Compound; Functional; Remark; log10 of an upper bound on the rate constant in s⁻¹ at 300 °C, in 100 Pa of N₂
gas-phase reaction CH2CCHNH2 → CH2CCH + NH2; a collision-limit estimate on CCSD(T)//PBE0-D3(BJ) with Lindemann falloff; not checked against measurements; -11.0